With r²SCAN, we obtain for C on O's site next to Ga on Zr's site in monoclinic ZrO2 (space group P21/c) (charge +1, on the O site with 3 Zr at 2.05 to 2.16 Å) a Bader charge on a single O atom at 4.1 Å from the defect centre of -1.31 e and a Bader charge on a single O atom at 5.0 Å from the defect centre of -1.34 e.

With r²SCAN on r²SCAN+rVV10 geometries, we obtain for an O atom (bonded to C, and to Hf of the surface; accepting an H bond from O) of intact adsorbed hexafluoroacetylacetone (enol) on fluorinated monoclinic HfO2(001), with 7.6 bridging F per nm² (coverage 0.95 per nm²) (remark: one of several forms of this termination; the surface is metastable, as it has a lower form; at best metastable, as a reacted form is lower) a Bader charge on O in the ground state of -1.24 e, a final-state Bader charge of O, including the core-hole charge of -0.72 e and an adsorbate Bader electron gain in the core-hole state (overstates charge transfer) of 0.23.